DFT results

At the r2SCAN with semicore states level, an In atom (bonded to 6 O at 2.03 to 2.28 Å) in amorphous InGaZnO₄ with a low mass density of 4.75 g cm⁻³ (defect-free, quenched sample 7) (remark: such values missed their lab check, which had only other elements; a learned potential made the glass) shows a ¹¹⁵In quadrupolar coupling constant C_Q of -181 MHz.